First-principles data

InGaAl₂P₄ [R3m], neutral Ga vacancy defect, simulation box of 32 atoms
functional: LDA
calculated energy of the lowest unoccupied state relative to the highest occupied state: 0.000 eV

VNbO₄ [Pmma], Hf substitutional on Nb, 1 out of 4
functional: HSE06
calculated energy of the lowest unoccupied state relative to the highest occupied state: 1.201 eV
net spin magnetic moment per cell: 7 μB
max. atomic spin moment ms: 1.778 μB

Zn₃In₂Ge₃N₈ [Pm], neutral N vacancy defect (site 2 of 8), simulation box of 32 atoms
functional: DD-r2SCANH
calculated energy of the lowest unoccupied state relative to the highest occupied state: 0.000 eV

MgV₂P₂O₁₀ [C2/m], neutral interstitial P, simulation box of 30 atoms
functional: r2SCAN0
calculated energy of the lowest unoccupied state relative to the highest occupied state: 0.000 eV
net spin magnetic moment per cell: 7 μB
max. atomic spin moment ms: 2.296 μB

Cu2ZnSnSe4 [I-42m]
functional: M06-SX
calculated energy of the lowest unoccupied state relative to the highest occupied state: 0.902 eV

La₇Rh₃ [P6₃mc]
functional: PBEsol
calculated energy of the lowest unoccupied state relative to the highest occupied state: 0.000 eV

rock-salt SnSe [Fm-3m], W substituting for Sn, 1 in 16
functional: HSE06
remark: doubtful: the moment doesn't fit the electron count, so bands are partly filled on this k-mesh
calculated energy of the lowest unoccupied state relative to the highest occupied state: 0.000 eV
net spin magnetic moment per cell: 3 μB
max. atomic spin moment ms: 2.173 μB

Sn₂TiO₄ [P4₂/mbc], As substitutional on Sn, 1 out of 8
functional: HISS
calculated energy of the lowest unoccupied state relative to the highest occupied state: 0.648 eV
max. atomic spin moment ms: 0.380 μB

RbAgZnSe₂ [C2/m], Ni substitutional on Ag, 1 out of 6
functional: DD-r2SCANH
calculated energy of the lowest unoccupied state relative to the highest occupied state: 2.999 eV
net spin magnetic moment per cell: 1 μB
max. atomic spin moment ms: 0.994 μB

stannite Cu2ZnGeSe4 [I-42m]
functional: SOGGA11-X
calculated energy of the lowest unoccupied state relative to the highest occupied state: 2.641 eV

HgGa₄Sb₄Te [R3m], As substitutional on Sb (site 3 of 4), 1 out of 16
functional: optPBE-vdW
calculated energy of the lowest unoccupied state relative to the highest occupied state: 0.000 eV

Ag₃CuIn₄Te₈ [P4̄]
functional: PBEsol
calculated energy of the lowest unoccupied state relative to the highest occupied state: 0.051 eV

GaAl₃Sb₄ [Amm2], neutral Sb vacancy defect (next to 2 Al and 2 Ga), simulation box of 32 atoms
functional: r2SCAN
calculated energy of the lowest unoccupied state relative to the highest occupied state: 0.000 eV

NaLa₂FeO₆ [R3̄]
functional: DD-RSH-CAM
calculated energy of the lowest unoccupied state relative to the highest occupied state: 1.711 eV
max. atomic spin moment ms: 3.644 μB

AgGaS2 [Pna21], Sb substituting for S (site 2 of 2), 1 in 16
functional: optB88-vdW
calculated energy of the lowest unoccupied state relative to the highest occupied state: 0.194 eV

Ga₅N₂As₂Sb [R3m], Sn substitutional on As (site 1 of 2), 1 out of 8
functional: HSE06
calculated energy of the lowest unoccupied state relative to the highest occupied state: 0.000 eV

Ag₂HgSnS₂Se₂ [C2], As substitutional on S, 1 out of 8
functional: PBEsol+D3(BJ)
calculated energy of the lowest unoccupied state relative to the highest occupied state: 0.000 eV

Mo₂SnS₆ [P3m1], Te substitutional on S (site 5 of 6), 1 out of 24
functional: r2SCAN+D3(BJ)
calculated energy of the lowest unoccupied state relative to the highest occupied state: 0.189 eV

FrSbO₃ [R3̄], N substitutional on O, 1 out of 18
functional: HSE06
calculated energy of the lowest unoccupied state relative to the highest occupied state: 2.849 eV
net spin magnetic moment per cell: 1 μB
max. atomic spin moment ms: 0.778 μB

Na2LiTlCl6 [R3], neutral Na-on-Tl antisite, 40-atom cell
functional: DD-r2SCANH
calculated energy of the lowest unoccupied state relative to the highest occupied state: 3.901 eV
net spin magnetic moment per cell: 2 μB
max. atomic spin moment ms: 0.479 μB

MoGa₃ [P4₂/mnm], Li substitutional on Ga (3-fold site), 1 out of 24
functional: r2SCAN+D3(BJ)-ATM
calculated energy of the lowest unoccupied state relative to the highest occupied state: 0.000 eV

AgNCO [P2₁/m], neutral C vacancy defect, simulation box of 32 atoms
functional: HSE06+D3(BJ)
calculated energy of the lowest unoccupied state relative to the highest occupied state: 1.943 eV
net spin magnetic moment per cell: 2 μB
max. atomic spin moment ms: 0.668 μB

GaAlSe₂, Bi substitutional on Se (next to 3 Ga) in a sheet, x_Bi = 25%
functional: HSE06
calculated energy of the lowest unoccupied state relative to the highest occupied state: 0.000 eV

In₅AlAs₃Sb₃ [Pm]
functional: optB86b-vdW
calculated energy of the lowest unoccupied state relative to the highest occupied state: 0.072 eV

kesterite Cu₂ZnGeTe₄, Co substitutional on Zn, 1 out of 4
functional: LDA
remark: doubtful: the moment doesn't fit the electron count, so bands are partly filled on this k-mesh
calculated energy of the lowest unoccupied state relative to the highest occupied state: 0.000 eV

In₇As₂Sb₅ [P1], Ga substitutional on In (site 1 of 7), 1 out of 14
functional: SCAN+rVV10
calculated energy of the lowest unoccupied state relative to the highest occupied state: 0.000 eV

beta-bismuth niobate, Au substitutional on Nb (site 1 of 2), 1 out of 4
functional: HSE03
calculated energy of the lowest unoccupied state relative to the highest occupied state: 1.761 eV

SiN₂ [Pa3̄], Ni substitutional on N, 1 out of 32
functional: DD-RSH-CAM
calculated energy of the lowest unoccupied state relative to the highest occupied state: 3.835 eV
net spin magnetic moment per cell: 1 μB
max. atomic spin moment ms: 0.799 μB

In7P5Sb2 [Cm]
functional: LDA
calculated energy of the lowest unoccupied state relative to the highest occupied state: 0.000 eV

Mn₂CoAl [F4̄3m], Ga substitutional on Co, 1 out of 8
functional: HSE06
remark: doubtful: the moment doesn't fit the electron count, so bands are partly filled on this k-mesh
calculated energy of the lowest unoccupied state relative to the highest occupied state: 0.000 eV
net spin magnetic moment per cell: 68.75 μB
max. atomic spin moment ms: 3.929 μB

HgGa₂Po₄ [I4̄2m], Al substitutional on Ga, 1 out of 10
functional: r2SCAN
calculated energy of the lowest unoccupied state relative to the highest occupied state: 0.000 eV

Ge₇Si [Pm], neutral Si on the Ge site (site 6 of 7), simulation box of 32 atoms
functional: LDA
calculated energy of the lowest unoccupied state relative to the highest occupied state: 0.000 eV